DFT results

We ran a mean-field microkinetic model on rev-vdW-DF2 (worse than guessing on published processes) on thermal ALD of Mo on Mo(110) from MoOCl4, then HCOOH (doses: 10 Pa for 2 s then 100 Pa for 10 s, with 5 s purges) (remark: this model missed its lab check; saturation is unsure, as dense layers rebuild the surface; no growth of Mo, with solid MoO2 favoured; that may be false, as this functional puts deposition too far uphill) and found that its net growth per cycle of molybdenum at a deposition temperature of 200 °C is 0.00 atoms/nm², its net growth per cycle of molybdenum at a deposition temperature of 300 °C is 0.00 atoms/nm² and its net growth per cycle of molybdenum at a deposition temperature of 400 °C is 0.00 atoms/nm². We ran a mean-field microkinetic model on optB88-vdW//rev-vdW-DF2 (worse than guessing on published processes) on thermal ALD of Mo3Si on Si-terminated Mo3Si(110) from MoH2Cp2, then SiCl4, then H2 (doses: 10 Pa for 2 s then 100 Pa for 10 s then 100 Pa for 10 s, with 5 s purges) (remark: this model missed its lab check; growth from the precursor alone may be false; the model has no sink for the precursor's carbon, so any that stays limits growth; no growth of Mo3Si, with solid C favoured; that may be false, as this functional puts deposition too far uphill) and found that its net growth per cycle of molybdenum at a deposition temperature of 200 °C is 0.00 atoms/nm², its net growth per cycle of silicon at a deposition temperature of 200 °C is 0.00 atoms/nm², its net growth per cycle of molybdenum at a deposition temperature of 300 °C is 0.00 atoms/nm², its net growth per cycle of silicon at a deposition temperature of 300 °C is 0.00 atoms/nm², its net growth per cycle of molybdenum at a deposition temperature of 400 °C is 0.017 atoms/nm² and its net growth per cycle of silicon at a deposition temperature of 400 °C is 0.0051 atoms/nm². When thermal ALD of MoSi2 on Si-terminated tetragonal MoSi2(112) from MoF6, then SiH4, then H2 (doses: 10 Pa for 2 s then 100 Pa for 10 s then 100 Pa for 10 s, with 5 s purges) is calculated with a mean-field microkinetic model on optB88-vdW//rev-vdW-DF2 (worse than guessing on published processes) (remark: this model missed its lab check; some by-products' volatility is assumed; saturation is unsure, as dense layers rebuild the surface; self-limited growth, off the film's composition; the amount may depend on the film's assumed reach), the net growth per cycle of molybdenum at a deposition temperature of 300 °C is 1.9 atoms/nm² and the net growth per cycle of silicon at a deposition temperature of 300 °C is 2.0 atoms/nm².